First-principles data

| Crystal | Case | Method | Remark | Result |
|---|---|---|---|---|
| Mo(110) (clean surface) | reaction C4H10O3P* + H2O → BuPO3H2 + OH* at a full inhibitor layer of butylphosphonic acid (bound by BuPO3H2 → PC4H10O3* + ½ H2; 5.9 per nm²), surface cell area 1.54 nm² | optB88-vdW//r2SCAN+rVV10 | r2SCAN+rVV10 missed its lab check on layers' densities and losses; a higher saddle may lie on the way; includes a rearrangement of the surface; other bonds change too | activation energy from the adsorbed state 0.78 eV |
| the gas-phase reaction InCl2(StBu) → InCl2 + StBu | - | a collision-limit estimate on ωB97M-V//PBE0-D3(BJ) | not checked against measurements | common logarithm of an upper bound on the high-pressure-limit rate constant in s⁻¹ at 200 °C -11.9; common logarithm of an upper bound on the high-pressure-limit rate constant in s⁻¹ at 300 °C -6.3; common logarithm of an upper bound on the high-pressure-limit rate constant in s⁻¹ at 400 °C -2.4 |